Calculated properties

Within PBEsol, ordered In0.375Ga0.625P0.25As0.75 in R3m (+0.8% biaxial strain in the (0001) plane) is found to have a frequency of the lowest Γ-point optical mode (negative values denote imaginary frequencies) of 26.12 cm-1. Within r2SCAN, Mn2CoGa in F-43m (+2.4% biaxial strain in the (111) plane, other dimensions held) is found to have a frequency of the lowest Γ-point optical mode (negative values denote imaginary frequencies) of 140.5 cm-1.